amorphous InGaZnO4 (cooled at 270 K/ps), O atom (neighbours Zn at 1.99 Å (which has 4 O), In at 2.13 Å (5 O), In at 2.29 Å (5 O), In at 2.37 Å (6 O)), defect-free, quenched sample 3, 1 eV broadening, energy scale calibrated to ZnO's measured peak by r²SCAN with half a core hole (remark: not checked against measurements; a learned potential made the glass) -> σ$_{peak}$ (O K-edge absorption, 1st of 4 peaks) 0.91 Mb, maximum cross-section σ$_{max}$ of O K-edge absorption peak 2 of 4 1.01 Mb, peak absorption cross section σ$_{peak}$ at the oxygen K edge (3rd peak out of 4) 1.24 Mb, σ$_{peak}$ (O K-edge, peak 4 of 4) 0.38 Mb